[DFT-PBEsol] Ta3Te4 (P63/m), (0001) facet, thickness t = 7.1 Å: DOS near EF (about ±0.2 eV) = 0.570 states/eV per atom
[hybrid DFT (HSE06)] Pd8Cu2In (C2/m), (0 0 1) facet, thickness t = 11.8 Å: DOS near EF (about ±0.2 eV) = 0.439 states/eV per atom